crystal & space group & functional & result \\
\hline
Ga₂I₈Sn & No. 12 & r2SCAN+rVV10 & electrons per atom (filled shells, I 5p) 5.2; band centre from the valence band top (filled shells, I 5p) -1.86 eV \\
LaPtGe3 & P2/m & r2SCAN & electrons per atom (filled shells, La 5d) 2.2; band centre from the Fermi level (filled shells, La 5d) -2.69 eV; electrons per atom (filled shells, La 4f) 0.2; band centre from the Fermi level (filled shells, La 4f) -1.98 eV; electrons per atom (filled shells, Pt 5d) 8.9; band centre from the Fermi level (filled shells, Pt 5d) -4.07 eV \\
LiGa(SeO3)2 & I-42d & r2SCAN & electrons per atom (filled shells, Ga 4s) 0.5; band centre from the valence band top (filled shells, Ga 4s) -6.54 eV; electrons per atom (filled shells, Ga 4p) 0.8; band centre from the valence band top (filled shells, Ga 4p) -4.51 eV; electrons per atom (filled shells, Se 4p) 2.1; band centre from the valence band top (filled shells, Se 4p) -4.52 eV \\
AgPbI3 & Cmc21 & r2SCAN+rVV10 & electrons per atom (filled shells, Ag 4d) 9.9; band centre from the valence band top (filled shells, Ag 4d) -2.67 eV; electrons per atom (filled shells, Pb 6s) 2.0; band centre from the valence band top (filled shells, Pb 6s) -7.12 eV; electrons per atom (filled shells, Pb 6p) 1.6; electrons per atom (filled shells, I 5p) 5.3 \\
BiPt₂SbY₂ & No. 6 & r2SCAN & electrons per atom (filled shells, Y 4d) 2.1; band centre from the Fermi level (filled shells, Y 4d) -3.07 eV; electrons per atom (filled shells, Pt 5d) 9.0; band centre from the Fermi level (filled shells, Pt 5d) -3.87 eV; electrons per atom (filled shells, Bi 6s) 1.7; band centre from the Fermi level (filled shells, Bi 6s) -11.82 eV \\
BaFO₆PU & No. 14 & r2SCAN & electrons per atom (filled shells, Ba 5p) 5.9; band centre from the valence band top (filled shells, Ba 5p) -10.05 eV; electrons per atom (filled shells, U 6d) 1.6; band centre from the valence band top (filled shells, U 6d) -3.48 eV; electrons per atom (filled shells, U 5f) 2.6; band centre from the valence band top (filled shells, U 5f) -1.78 eV \\
CsEuO₂ & No. 194 & r2SCAN & electrons per atom (filled shells, Cs 5p) 5.9; band centre from the valence band top (filled shells, Cs 5p) -8.95 eV; electrons per atom (filled shells, Eu 5d) 1.2; band centre from the valence band top (filled shells, Eu 5d) -2.58 eV; electrons per atom (filled shells, Eu 4f) 6.2; band centre from the valence band top (filled shells, Eu 4f) -1.15 eV \\
EuTiN2 & Pmmn & r2SCAN & electrons per atom (filled shells, N 2p) 4.1; band centre from the Fermi level (filled shells, N 2p) -4.00 eV \\
Nb₅W₄ & No. 139 & r2SCAN & electrons per atom (filled shells, Nb 4d) 4.2; band centre from the Fermi level (filled shells, Nb 4d) -1.98 eV; electrons per atom (filled shells, W 5d) 4.9; band centre from the Fermi level (filled shells, W 5d) -2.13 eV \\
AlH₅ & No. 10 & r2SCAN+rVV10 & electrons per atom (filled shells, Al 3p) 1.7; band centre from the valence band top (filled shells, Al 3p) -3.44 eV; electrons per atom (filled shells, H 1s) 1.1; band centre from the valence band top (filled shells, H 1s) -3.27 eV \\
Al₉Ba₂Pd₃ & No. 15 & r2SCAN & electrons per atom (filled shells, Ba 5p) 5.9; band centre from the Fermi level (filled shells, Ba 5p) -13.12 eV; electrons per atom (filled shells, Pd 4d) 9.3; band centre from the Fermi level (filled shells, Pd 4d) -3.85 eV; electrons per atom (filled shells, Al 3p) 2.3; band centre from the Fermi level (filled shells, Al 3p) -3.19 eV \\
Cl₄F₂In₂U & No. 12 & r2SCAN+rVV10 & electrons per atom (filled shells, U 5f) 2.8; band centre from the valence band top (filled shells, U 5f) -1.14 eV; electrons per atom (filled shells, Cl 3p) 5.3; band centre from the valence band top (filled shells, Cl 3p) -3.47 eV; electrons per atom (filled shells, F 2p) 5.4; band centre from the valence band top (filled shells, F 2p) -5.75 eV \\
BaTeS2O8 & C2/m & r2SCAN & electrons per atom (filled shells, Ba 5p) 6.0; band centre from the valence band top (filled shells, Ba 5p) -12.58 eV; electrons per atom (filled shells, Te 5s) 1.9; band centre from the valence band top (filled shells, Te 5s) -9.70 eV; electrons per atom (filled shells, Te 5p) 2.9; band centre from the valence band top (filled shells, Te 5p) -2.25 eV \\
CdCl₂F₂Rb₂ & No. 139 & r2SCAN+rVV10 & electrons per atom (filled shells, F 2p) 5.8; band centre from the valence band top (filled shells, F 2p) -2.07 eV \\
Cl₆Pu & No. 148 & r2SCAN+rVV10 & electrons per atom (filled shells, Pu 6d) 2.6; electrons per atom (filled shells, Pu 5f) 4.9; band centre from the valence band top (filled shells, Pu 5f) -1.56 eV; electrons per atom (filled shells, Cl 3p) 5.1; band centre from the valence band top (filled shells, Cl 3p) -1.74 eV \\
BiBr₈InSn₂ & No. 2 & r2SCAN+rVV10 & electrons per atom (filled shells, Sn 5s) 1.9; band centre from the valence band top (filled shells, Sn 5s) -5.42 eV; electrons per atom (filled shells, Sn 5p) 1.5; electrons per atom (filled shells, Br 4p) 5.4; band centre from the valence band top (filled shells, Br 4p) -2.60 eV \\